compound; case; functional; ionization potential (IP) [eV]
β-K2SO4-type Cs2ZnCl4; (001) facet, Cs termination above 2 Cl, from the bulk band edges; r²SCAN+rVV10; 6.53